First-principles data

Task: estimate the optB88-vdW//rev-vdW-DF2 result for adsorbed AlH(CH3)2 on the Al-terminated (001) surface of θ-CuAl2 with a hexafluoroacetylacetonate (hfac) precoverage of 2.2 per nm² (1.83 nm² cell, hfac: hexafluoroacetylacetonate) (remark: the same calculation in rev-vdW-DF2 missed its lab check on clean surfaces; the layer rearranges into a lower form than its reference; the search may have missed a lower arrangement of the layer; the clean surface's cell may differ in width).
Answer: change in adsorption energy relative to the clean surface (positive = weaker binding) 0.01 eV

Task: estimate the r2SCAN+rVV10 result for the reaction Si-O + NH3 → Si-NH2 + H-O of one molecule with one Si-O bond in vitreous CaMgSi2O6 (at one 1.62 Å bond picked for a low transition state, with the attacked Si bonded to 4 O, and the leaving O to 1 Si, 2 Mg and 1 Ca at angles of 77°, 96° and 147° to the bond) (remark: a learned potential made the glass; other bonds change too).
Answer: zero-point shift in the energy of the molecular precursor state at the bond (free gas and empty glass as reference) 0.15 eV

Q: What does HISS give for cobalt incorporated on the zinc sublattice (Co_{Zn}) in ZnO (total magnetization (μB): 4 for q = +1, 3 for q = 0)?
A: The offset ΔQ of the potential energy curve minima for charge states +1 and 0 is 1.36 amu^½ Å and the maximum atomic displacement between charge states +1 and 0 is 0.12 Å.

Q: What does rev-vdW-DF2 give for subsurface fluorine occupying an interstitial position in Mo(111) (F adlayer at 9.7 at./nm² (5 at./cell), most weakly held atom buried at its energetically preferred site no more than 2.15 Å down, rest of the layer still on the surface) (remark: metastable, as a structure with another adatom moved lies lower)?
A: The height h of F above the top atoms of the bare surface is -2.56 Å, the distance between F and the closest Mo atom is 2.07 Å, the nearest-neighbor F–F distance between this atom and the rest of the layer is 4.22 Å and the Bader effective charge of F is -0.81 e.

Task: estimate the r2SCAN+rVV10 result for a surface Ir atom (bonded to 9 Ir, and to F of the adsorbate; level with the adsorbate-free surface's top heavy atom; one of 2 alike) beside intact adsorbed TaF5 on bare (111)-oriented iridium surface (adsorbate coverage of 0.98 per nm²).
Answer: Ir-Ir bond length (min) 2.66 Å, maximum bond distance r_max(Ir–Ir) 2.76 Å and d(Ir–F_ads) 2.19 Å

Q: What does PBE0-D3(BJ)/SMD//B3LYP-D4 give for the aqueous SiF3-OPO(OH)2 + H2O reaction (Si–O cleavage, cluster model of phosphosilicate glass) (associative reaction in pure water with 3 more waters included explicitly) (remark: this method missed its lab check; the change with temperature is unreliable)?
A: The base-10 logarithm of the per-bond Eyring rate (s⁻¹) in neat water at 80 °C is 9.1 and the base-10 logarithm of the per-bond Eyring rate (s⁻¹) in neat water at 160 °C is 9.8.

Task: estimate the DD-r2SCAN result for Cd on Zr's site in monoclinic ZrO2 (P21/c) (net spin 2 μB at charge +2 and 1 μB at charge +1) (remark: the same atoms are lower as another defect; the host also self-traps holes; such values missed their lab check).
Answer: vertical photoionization energy for hole emission from charge state +2 2.03 eV

Q: What does HSE06 give for sulfur incorporated on the oxygen sublattice (S_{O}) in β-Ga2O3 (charge +1, spin 1/2, on the O site with 3 Ga at a mean 1.91 Å, about C1 symmetry, nucleus: S with 3 Ga at 2.22 to 2.46 Å and 1 O at 2.54 Å, part of the defect and with the most spin) (remark: this charge is never the stable one)?
A: The CQ(³³S) is -32.0 MHz, the electric field gradient asymmetry parameter is 0.35, the spin-up minus spin-down electron count in the atom's Voronoi cell is 0.564 electrons, the s-orbital spin population in the atom's PAW sphere is 0.021 electrons, the PAW-sphere p spin population of the atom is 0.367 electrons and the d-orbital spin population in the atom's PAW sphere is 0.001 electrons.